| Formula | Space group | Case | Functional | Lowest plasma energy ħω_p over all polarisations [eV] | Middle principal plasma frequency normalised by the highest | Reflectivity R(λ = 555 nm) [%] | Plasmonic quality factor −ε1/ε2 at 555 nm | L* | Color coordinate a* |
|---|---|---|---|---|---|---|---|---|---|
| La1 Ni1 O4 Sr1 | I4mm | wavelength: 555, thickness: 200 | r2SCAN meta-GGA | 0.04 | 0.14 | 20 | 0.00 | 51 | 2 |